(0 1 0) WTa<sub>2</sub>CN<sub>2</sub> surface (No. 38), 13.2 Å thick layer / PBEsol / calculated E<sub>gap</sub>: 0.00 eV